First-principles data

We ran transition-state theory on PBEsol with r2SCAN+rVV10's prefactor on a single Au adatom at a B step (with a triangular microfacet) of Cu(111) (remark: the same calculation in r2SCAN+rVV10 missed its lab check on barriers; only a scale, as the barrier is under 3 kT) and found that its rate per path of hopping on the terrace (25 °C) is 1.1e+11 s⁻¹, its rate per path of hopping on the terrace (100 °C) is 1.7e+11 s⁻¹, its rate per path of hopping on the terrace (250 °C) is 2.9e+11 s⁻¹ and its rate per path of hopping on the terrace (400 °C) is 4e+11 s⁻¹.
We ran transition-state theory on PBEsol with r2SCAN+rVV10's prefactor on a single Ir adatom at a B step (with a triangular microfacet), with Mg in every second site of its edge, of Ir(111) (remark: the same calculation in r2SCAN+rVV10 missed its lab check on barriers; the adatom is metastable, as it's lower once it enters or rearranges the surface; the added element's arrangement is assumed) and found that its rate per path of hopping on the terrace (25 °C) is 57000 s⁻¹, its rate per path of hopping on the terrace (100 °C) is 1.9e+06 s⁻¹, its rate per path of hopping on the terrace (250 °C) is 1.1e+08 s⁻¹ and its rate per path of hopping on the terrace (400 °C) is 9.8e+08 s⁻¹.
When a single Rh adatom at an A step (with a square microfacet), with Ge in every second site of its edge, of Rh(111) is calculated with transition-state theory on r2SCAN+rVV10 with PBEsol's prefactor (remark: this method missed its lab check on barriers; the adatom is metastable, as it's lower once it enters or rearranges the surface; the slab's magnetism may be an artefact; the added element's arrangement is assumed), the rate per path of hopping on the terrace (25 °C) is 3.4e+10 s⁻¹ and the rate per path of hopping on the terrace (100 °C) is 7.5e+10 s⁻¹.
When a single Pt adatom at a close-packed step on the Mo(110) surface is calculated with transition-state theory on PBEsol with r2SCAN+rVV10's prefactor (remark: the same calculation in r2SCAN+rVV10 missed its lab check on barriers), the rate per path of hopping on the terrace (25 °C) is 51 s⁻¹, the rate per path of hopping on the terrace (100 °C) is 6000 s⁻¹, the rate per path of hopping on the terrace (250 °C) is 1.4e+06 s⁻¹ and the rate per path of hopping on the terrace (400 °C) is 2.8e+07 s⁻¹.
When one adsorbed Ru atom at an A-type step (square, {100}-like step face) on Ru(0001) is calculated with transition-state theory on r2SCAN+rVV10 with PBEsol's prefactor (remark: this method missed its lab check on barriers; the program warned about an electronic state; the slab's magnetism may be an artefact), the rate per path of hopping on the terrace (25 °C) is 15000 s⁻¹, the rate per path of hopping on the terrace (100 °C) is 700000 s⁻¹, the rate per path of hopping on the terrace (250 °C) is 5.8e+07 s⁻¹ and the rate per path of hopping on the terrace (400 °C) is 6.8e+08 s⁻¹.
When a single Au atom adsorbed at an A-type, square-microfaceted step of Co(0001) is calculated with transition-state theory on r2SCAN+rVV10 with RPBE's prefactor (remark: this method missed its lab check on barriers; only a scale, as the barrier is under 3 kT), the rate per path of hopping on the terrace (250 °C) is 8.7e+10 s⁻¹ and the rate per path of hopping on the terrace (400 °C) is 1.5e+11 s⁻¹.